DFT results

* InSb (F-43m) with Bi on 6.25% of the Sb sites (9.0×10²⁰ cm⁻³), periodic array of neutral dopants, at the undoped r2SCAN+rVV10 lattice, no spin-orbit coupling: r2SCAN (remark: not checked against measurements) ratio of free-carrier concentration in the host bands to dopant concentration 0.00